Calculated properties

PBE0-D3(BJ)//ωB97X-D3(BJ) predicts that the gas-phase dissociative electron attachment e⁻ + W(vinyl)F5 → W(vinyl)F4 + F⁻ (remark: not checked against measurements) has a thermochemical threshold energy at 0 K of 0.87 eV.
LAK on r2SCAN geometries gives an In atom (bonded to 6 O; 3.55 Å from the defect) at an O vacancy holding one H (charge -1; as H on metal; the missing O was bonded to 2 In, 1 Ga and 1 Zn; nearest metals Zn at 1.9 Å, Ga at 2.0 Å, In at 2.1 Å, In at 2.4 Å and Ga at 3.4 Å) in amorphous In-Ga-Zn oxide (In:Ga:Zn = 3:1:2) (remark: such values missed their lab check, which had only other elements; a learned potential made the glass; it may ionize in a larger cell; metals trap two of the electrons, and in HSE06 such forms are almost never as stable as charge +1) a quadrupole coupling C_Q of ¹¹⁵In of 194 MHz.
r2SCAN+rVV10 predicts that the band of the symmetric N-H stretch of weakly hydrogen-bonded NH2 bonded to Si (4 modes per cell) at the reacting site before the step N-H* + SiMe3(NMe2) → N-SiMe2(NMe2)* + CH4 on (0001)-oriented β-Si3N4 with 6.0 NH2 and 6.0 NH surface species per nm² (supercell cross-section 1.5 nm²) (remark: such values missed their lab check in r2SCAN+rVV10; rough for a hydrogen-bonded group) has an anharmonic wavenumber (Morse estimate) of 3340 cm-1.
ωB97M-V//ωB97X-D3(BJ) gives the formation of the SnCl2⁺/Br⁻ ion pair in electron collisions with free SnCl2Br molecules (remark: not checked against measurements) a thermochemical threshold energy at 0 K of 7.98 eV.
r2SCAN+rVV10 gives SiH3 on hydroxylated monoclinic HfO2(-111) with 2.3 terminal and 2.3 bridging OH per nm² (molecular adsorption, coverage 0.76 nm⁻²) a shortest bond from adsorbate H to surface Hf of 2.15 Å, a shortest bond from adsorbate Si to surface O of 1.73 Å and a largest change in Si-H bond length on adsorption of 0.086 Å.
HSE06 on r2SCAN geometries gives an In atom (neighbours O at 2.01, 2.11, 2.11 and 2.19 Å; nearest metal In at 3.05 Å; 2.18 Å from the defect) with the most spin in its sphere at an O vacancy (charge +1; the missing O was bonded to 4 In; nearest metals In at 2.2 Å, In at 2.2 Å, In at 2.3 Å, In at 2.3 Å and In at 3.4 Å) in amorphous In-Ga-Zn oxide (In:Ga:Zn = 10:1:1) (remark: not checked against measurements; a learned potential made the glass; it may ionize in a larger cell; this method's Ga and In couplings were 30 to 70% too small in two measured radicals; the isotropic part lacks core polarization; this form is never the stable one in HSE06) an isotropic ¹¹⁵In hyperfine coupling of 1599 MHz, a principal ¹¹⁵In hyperfine value (smallest in size) of 1550 MHz, a principal ¹¹⁵In hyperfine value (middle in size) of 1552 MHz and a principal ¹¹⁵In hyperfine value (largest in size) of 1697 MHz.
rev-vdW-DF2 gives adsorbed AlF on the Al/Rh-terminated (110) surface of RhAl (cell cross-section 1.01 nm^2) (remark: not checked against measurements; the surface itself rearranges; at best metastable in rev-vdW-DF2; lies above a mixture of thinner and denser layers in rev-vdW-DF2) a mean adsorption energy per adsorbate (negative if bound) (12.9 per nm²) of -2.23 eV.
LDA predicts that wurtzite GaN with Be on 12.5% of the cation sites and compensating vacancies on 4.17% of the N sites (zero pressure, one Ga42Be6N46 SQS, single-domain state) (remark: not checked against measurements) has an elastic constant C11 of 334 GPa, an elastic constant C12 of 129 GPa, an elastic constant C13 of 95 GPa, an elastic constant C33 of 374 GPa and an elastic constant C44 of 86 GPa.